{"compound": "orthorhombic PtPd₈Sn₂ intermetallic", "space_group": "Immm", "method": "MACE-MPA-0 (machine-learned potential)", "lowest optical phonon at the zone centre (negative if imaginary) [cm⁻¹]": 52.54}
{"compound": "trigonal Ca₂MgAg₃ intermetallic", "space_group": "P3̄m1", "system": "(101̄0) surface, 13.0 Å slab", "method": "vdW-DF2", "theoretical band gap [eV]": 0.0}
{"compound": "cubic BaSnO₃", "system": "point defect S_{O}, 4.17% S-doped", "method": "HSE06", "mean distance from the doped site to its 2 nearest neighbours [Å]": 2.311, "change in volume per atom [%]": 3.261}
{"compound": "Ba4SSe3", "space_group": "R-3m", "system": "(11-20) surface, 6.9 Å film", "method": "PBEsol", "ionization energy [eV]": 3.6}
{"compound": "orthorhombic magnesium hafnium titanium oxide (MgHfTiO₅)", "space_group": "Cmc2₁", "method": "HSE06", "theoretical band gap [eV]": 4.9}
{"compound": "Mo3VTe8", "space_group": "P-6m2", "method": "LDA", "remark": "doubtful: the moment doesn't fit the electron count, so bands are partly filled on this k-mesh", "largest spin moment on one atom [μB]": 1.177}
{"compound": "Ni2AgSn", "space_group": "Ama2", "system": "(100) surface, 6.6 Å film", "method": "LDA", "density of states within about 0.2 eV of the Fermi level [states/eV per atom]": 0.751}
{"compound": "tetragonal HfPd₅In₄ intermetallic", "space_group": "P4/mmm", "system": "(110) surface, 9.4 Å slab", "method": "r²SCAN", "work function [eV]": 4.4}
{"compound": "cubic double perovskite Sr₂AlNbO₆", "system": "point defect Ge_{Al}, on 1 of 4 sublattice sites", "method": "HSE06", "theoretical widest gap near the Fermi level [eV]": 4.262, "theoretical gap between filled and empty levels [eV]": 0.000}
{"compound": "Pd2Au", "space_group": "I4/mmm", "method": "r²SCAN+SOC", "density of states within about 0.4 eV of the Fermi level [states/eV per atom]": 1.139}
{"compound": "monoclinic MgHf₅Ir₆ intermetallic", "space_group": "C2/m", "system": "point defect Pt_{Ir} (next to 6 Hf, 4 Ir and 2 Mg), on 1 of 12 sublattice sites", "method": "PBEsol", "density of states within about 0.4 eV of the Fermi level [states/eV per atom]": 0.575}
{"compound": "rhombohedral MgNi₂Cu₃ intermetallic", "space_group": "R3̄m", "system": "(0001) surface, 6.3 Å slab", "method": "HSE06", "remark": "doubtful: it includes the strain energy of another functional's geometry", "surface energy [J/m²]": 1.1}
{"compound": "orthorhombic indium sulfide (In₃S₄)", "space_group": "Cmmm", "method": "r²SCAN", "lattice constant a [Å]": 7.789, "lattice constant b [Å]": 10.66, "lattice constant c [Å]": 3.836, "density [g/cm³]": 4.930, "mean distance to the nearest neighbour [Å]": 2.649, "mean distance from In to its 6 nearest neighbours [Å]": 2.688}
{"compound": "Mo2P3As", "space_group": "Cm", "system": "(010) surface, 7.9 Å film", "method": "PET-OMAD-S (machine-learned potential)", "surface energy [J/m²]": 2.2}
{"compound": "Y8SbTe4Se3", "space_group": "R-3m", "system": "neutral C interstitial, 32-atom cell", "method": "HSE06", "density of states within about 0.4 eV of the Fermi level [states/eV per atom]": 0.311}
{"compound": "trigonal sodium barium ruthenium oxide (NaBa₃Ru₂O₉)", "space_group": "P3̄m1", "method": "r²SCAN+SOC", "density of states within about 0.4 eV of the Fermi level [states/eV per atom]": 0.616}
{"compound": "cubic TaHg₃ intermetallic", "space_group": "Pm3̄m", "method": "r²SCAN", "density of states within about 0.4 eV of the Fermi level [states/eV per atom]": 0.401}
{"compound": "trigonal hafnium zirconium sulfide (HfZr₂S₆)", "space_group": "P3̄1m", "system": "isolated sheet, 1-layer-thick film", "method": "rev-vdW-DF2", "theoretical band gap [eV]": 1.1}
{"compound": "Fr4TlF5", "space_group": "I4", "system": "neutral Fr-on-Tl antisite, 40-atom cell, from the pure elements", "method": "r²SCAN", "formation energy [eV]": -1.7}
{"compound": "orthorhombic tin selenide (Sn₂Se₃)", "space_group": "Pnma", "system": "(001) surface, 7.1 Å slab", "method": "HSE06", "theoretical band gap [eV]": 1.4}
{"compound": "orthorhombic magnesium zinc sulfide (MgZn₂S₃)", "space_group": "Pmn2₁", "system": "point defect Sb_{S} (next to 1 Mg and 3 Zn), on 1 of 12 sublattice sites", "method": "vdW-DF-cx+U", "theoretical widest gap near the Fermi level [eV]": 1.342, "theoretical gap between filled and empty levels [eV]": 0.000}
{"compound": "tetragonal cesium magnesium chloride (Cs₂MgCl₄)", "space_group": "I4/mmm", "method": "PBEsol", "formation energy [eV per atom]": -2.0}
{"compound": "tetragonal Rh₃CoAl₄ intermetallic", "space_group": "P4/mmm", "system": "point defect v_{Al}⁰ (8-fold site), 32-site supercell", "method": "PBEsol+DMFT", "largest lasting moment of a d shell in the paramagnet [μB]": 0.188, "largest instantaneous moment of a d shell [μB]": 1.363}
{"compound": "monoclinic chromium hafnium carbide (Cr₂Hf₂C₃)", "space_group": "C2/m", "method": "PBEsol", "bulk modulus [GPa]": 232}
{"compound": "trigonal Si₃GeSn₂", "space_group": "P3m1", "system": "point defect v_{Si}⁰ (site 6 of 6), 36-site supercell", "method": "r²SCAN+SOC", "remark": "doubtful: a label or description may not fit the structure that was computed", "density of states within about 0.4 eV of the Fermi level [states/eV per atom]": 0.205}
{"compound": "rhombohedral magnesium mercury telluride (MgHg₃Te₄)", "space_group": "R3m", "system": "(112̄0) surface, 11.5 Å slab", "method": "PET-OMAD-S (machine-learned potential)", "surface energy [J/m²]": 0.2}
{"compound": "rhombohedral zirconium rhodium silicide (Zr₂Rh₃Si)", "space_group": "R3̄m", "system": "point defect Nᵢ⁰, 24-site supercell", "method": "HSE06", "density of states within about 0.4 eV of the Fermi level [states/eV per atom]": 0.385}
{"compound": "trigonal strontium silver telluride (SrAg₂Te₂)", "space_group": "P3̄m1", "system": "(101̄1) surface, 3.5 Å slab", "method": "HSE06", "surface energy [J/m²]": 0.3}
{"compound": "tetragonal BaAl₂Sn₂ intermetallic", "space_group": "I4/mmm", "method": "PET-OMat-S (machine-learned potential)", "lowest optical phonon at the zone centre (negative if imaginary) [cm⁻¹]": 39.83}
{"compound": "CaB2SnO6", "space_group": "R-3", "system": "neutral H interstitial, 40-atom cell", "method": "r²SCAN", "net spin moment of the cell [μB]": 1}
{"compound": "tetragonal Sr₂PdIn₂Sn₄ intermetallic", "space_group": "I4/mmm", "system": "(101) surface, 17.0 Å slab", "method": "vdW-DF-C09", "work function [eV]": 3.6}
{"compound": "Au2AgZn", "space_group": "P4/mmm", "method": "rVV10", "density of states within about 0.2 eV of the Fermi level [states/eV per atom]": 0.274, "mean Fermi velocity [10⁵ m/s]": 10.53}